First-principles data

a free-standing (100) film of 6 cation layers cut from antipolar orthorhombic (Pbca) Hf0.5Zr0.5O2 (indexed on a 10.0 × 5.2 × 5.1 Å cell, Hf and Zr in alternate planes, with 3 H2O taken up on each face per 27 Å² cell) was studied in one-shot HSE06 on r²SCAN+rVV10 orbitals and geometries (remark: not checked against measurements; some molecules are loosely bound and turn easily; sensitive to the arrangement of H; the k-mesh can miss a band edge), where its electron affinity (from the bulk band edge, mean of both faces) equals 1.56 eV. Mg-site Sc adjacent to O-site N in periclase (MgO) (in its lowest form at each charge) was studied in DD-r²SCAN (remark: the supercell may bias an open shell's anisotropy; not checked against measurements), where its slope of the formation energy with tensile biaxial strain in the (001) plane (charge +1, Fermi level at the valence band top, minimum over orientations) equals -127 meV/%, its slope of the formation energy with tensile biaxial strain in the (001) plane (charge +1, Fermi level at the valence band top, maximum over orientations) equals -112 meV/%, its slope of the formation energy with tensile strain under uniaxial stress along [110] (charge +1, Fermi level at the valence band top, minimum over orientations) equals -88 meV/% and its slope of the formation energy with tensile strain under uniaxial stress along [110] (charge +1, Fermi level at the valence band top, maximum over orientations) equals -17 meV/%. The ligand transfer F* + Al(CH3)3 → CH3* + AlF(CH3)2, which hands CH3 to a top Hf atom (originally bonded to 6 F; already with 2 CH3 in place of as many F) on (100) surface of HfF₄ (1.52 nm² cell) was studied in RPBE//r²SCAN+rVV10 (remark: r2SCAN+rVV10 missed its lab check on barriers; a higher saddle may lie on the way; a lower path may exist; the barrier may be largely the molecule's release from another site; the ligand ends on another atom; the product has a lower form; the saddle covers only part of the step; the saddle may be that of another motion), where its overall barrier (largest rise from any state to a later one, desorption included) equals 1.83 eV. Within HSE06 on r²SCAN+rVV10 geometries, wurtzite AlN with Mg on 16.7% of the cation sites and Hf on 16.7% of the cation sites ((0001) film at 0% biaxial strain, one quasi-random Al32Mg8Hf8N48 cell, lowest unconstrained path found for polarization reversal in 48 formula units) is found to have a calculated band gap (at the transition state) of 3.25 eV. Within r²SCAN+rVV10, an O vacancy with added NH near the interface of amorphous HfO2 on monolayer WS2 (1.1 Å into the amorphous HfO2 from interface 1) (remark: one site in one model; one charge is only metastable; the glass itself may hold the carrier; the passivant doesn't stay bonded at the defect; the same calculation in HSE06 missed its lab check) is found to have a transition level above valence band of monolayer WS2 (+3/+2) of -0.90 eV. He interstitial at the 30° Shockley partial dislocation in Ge (Fd-3m, #227) (Burgers vector 1/6⟨112⟩, line along ⟨110⟩, glide plane (111), core structure: glide set, with its core atoms paired along the line, one defect per 16.1 Å of line) was studied in r²SCAN (remark: this method missed its lab check in Si), where its binding energy to the dislocation (positive if they attract, Fermi level 0.09 eV above the valence band) equals 0.56 eV and its binding energy to the dislocation (positive if they attract, Fermi level 0.23 eV above the valence band) equals 0.56 eV. Within binary-encounter-Bethe (BEB) theory on G0W0 levels//ωB97X-D3(BJ), gaseous GeMe2(OMe)2 (name: dimethoxydimethylgermane) (remark: not checked against measurements) is found to have an electron energy at the peak of the ionization cross section of 76 eV. Mn on In's site at the P core of the perfect 60° dislocation in InP (F-43m, #216) (Burgers vector 1/2⟨110⟩, line along ⟨110⟩, glide plane (111), core structure: glide set, with a 5/7 ring and a single period, one defect per 16.7 Å of line) was studied in r²SCAN (remark: this method missed its lab check in Si; the core shifts or is rebuilt, so it depends on the defects' spacing; includes the potential of a charged line, which depends on the cell), where its binding energy to the dislocation (positive if they attract, Fermi level 63% of the way up the gap, charge +2 at the core and -1 in the bulk) equals 0.23 eV, its binding energy to the dislocation (positive if they attract, charge +1) equals 1.44 eV and its binding energy to the dislocation (positive if they attract, charge -1) equals 0.13 eV. the gas-phase ligand exchange Ir(hfac)(CO)2 + BH3 → IrH(CO)2 + BH2OC(CF3)(CHC(CF3)(O)) (hfac: hexafluoroacetylacetonate) was studied in ωB97X-D3(BJ), where its Ir-H distance (new bond in the first product) equals 1.54 Å, its Ir-H Mayer bond order (new bond in the first product) equals 0.97, its Hirshfeld charge on the Ir in the first product equals -0.01 e, its B-O distance (new bond in the second product) equals 1.55 Å, its B-O Mayer bond order (new bond in the second product) equals 1.52 and its Hirshfeld charge on the B in the second product equals 0.09 e. Within harmonic transition-state theory on RPBE//rev-vdW-DF2, the reaction NiCp(NO)* → Ni(NO)* + (Cp)* on Ni/Si-terminated NiSi(111) precovered with 2.6 N(CH3)2 per nm² (1.16 nm² cell) (remark: the layer rearranges into a higher form than its reference, and a lower one may exist; the path may rise further; only an estimate, as no saddle converged; may be too fast, as any rise to the separated fragments isn't counted) is found to have a log10 of the reaction probability per collision from the gas (300 °C, if the layer doesn't block it) of -21.5. B at a vacancy trap on the N sublattice of Ta₂N (P-31m, #162) (the lowest of the inequivalent N sites, B next to 6 Ta, including the vacancy's formation, B taken from B2H6 with release of H2, removed N referred to the pure element) was studied in PBEsol on rescaled r²SCAN geometries (remark: not checked against measurements), where its solution energy (without zero-point energy) equals 1.62 eV and its solution energy (with zero-point energy from r2SCAN) equals 1.32 eV. Within RPBE on rescaled r²SCAN geometries, S at a vacancy trap on the N sublattice of MoN (Pnma, #62) (remark: not checked against measurements; the small cell strains the interstitial, raising its energy) is found to have a log10 of the vacancies per host atom needed to trap half of the S (100 °C) of -50.6, a log10 of the vacancies per host atom needed to trap half of the S (400 °C) of -28.0 and a log10 of the vacancies per host atom needed to trap half of the S (800 °C) of -17.5.